{"formula": "GaFeMnTi", "sg": "F-43m, No. 216", "xc": "r2SCAN", "unscreened plasma energy of free electrons [eV]": 4.37, "lowest plasmon [eV]": 16.60, "sunlight absorbed by an opaque piece [%]": 45, "daylight through a 10 nm film [%]": 29, "mean interband ε2 from 800 to 2500 nm": 30}
{"formula": "Cu2Ge2AsP3", "sg": "C2, No. 5", "xc": "r2SCAN", "unscreened plasma energy of free electrons [eV]": 4.16, "least unscreened plasma energy over polarisations [eV]": 4.10, "lowest plasmon [eV]": 18.00, "sunlight absorbed by an opaque piece [%]": 53, "daylight through a 10 nm film [%]": 64, "width of hyperbolic range [eV]": 0.00}
{"formula": "AlGa3Hf3", "sg": "Cmcm, No. 63", "xc": "r2SCAN", "unscreened plasma energy of free electrons [eV]": 3.59, "least unscreened plasma energy over polarisations [eV]": 3.45, "lowest plasmon [eV]": 16.59, "sunlight absorbed by an opaque piece [%]": 48, "daylight through a 10 nm film [%]": 28, "width of hyperbolic range [eV]": 0.00}
{"formula": "Ru3HfB", "sg": "Pm-3m, No. 221", "xc": "r2SCAN", "unscreened plasma energy of free electrons [eV]": 4.40, "lowest plasmon [eV]": 13.58, "sunlight absorbed by an opaque piece [%]": 52, "daylight through a 10 nm film [%]": 28, "mean interband ε2 from 800 to 2500 nm": 18}